Simulation summary

PBE+D2 gives neutral $\mathrm{V_{S}}$ (next to 1 Cd and 3 Zn) in ordered Cd$_{0.4}$Zn$_{0.6}$S$_{0.8}$Se$_{0.2}$ (No. 8) (30-atom cell, μ$_{i}$ = μ$_{i}$(pure element)) (remark: doubtful: it includes the strain energy of another functional's geometry) a formation energy of 3.22 eV.